Simulation summary

| Compound | Functional | Hole mass (harmonic mean over directions) [m_e] |
|---|---|---|
| molybdite (MoO3) | rev-vdW-DF2 | 1.665 |